* rhombohedral Ca4HgSe5 in R3m, #160: r2SCAN meta-GGA ρ 3.68 g/cm³, formation energy with respect to competing phases 264 meV per atom, cohesive energy per atom 3.79 eV/atom
* orthorhombic MgSiN2 in Pna21: r2SCAN meta-GGA ρ 3.16 g/cm³, formation energy with respect to competing phases -216 meV per atom, cohesive energy per atom 5.36 eV/atom; vs experiment: density 3.12 g/cm³ (X-ray density, X-ray powder diffraction)
* Ag2SnTeSe2 in Cmc21: r2SCAN+rVV10 ρ 5.88 g/cm³, formation energy with respect to competing phases 61 meV per atom, cohesive energy per atom 3.15 eV/atom
* monoclinic Pb3GeO5 in P2_1, #4: r2SCAN meta-GGA ρ 8.28 g/cm³, formation energy with respect to competing phases -3 meV per atom, cohesive energy per atom 4.42 eV/atom